Computed values

Q: What does r2SCAN+rVV10 give for a film of tetragonal MoB(001) on tetragonal WB(001)?
A: The work of separation per unit area is 6.15 J/m2, the d<sub>min</sub> (film–substrate) is 1.87 Å and the contact potential difference Φ(MoB) − Φ(WB) is 0.0205 eV.